With HSE, we obtain for Te substituting for As in In6P3As2Sb (space group P1) (1 in 6) a calculated max. energy gap near E_F of 0.551 eV and a calculated HOMO-LUMO energy gap ΔE_HL of 0.000 eV.
Calculations on a C substitutional on N (site 5 of 7) in Al5B2N7 (space group R3m, rhombohedral) (3.57% C substitution) with GGA-PBEsol yield a calculated max. energy gap near E_F of 2.047 eV and a calculated HOMO-LUMO energy gap ΔE_HL of 0.000 eV.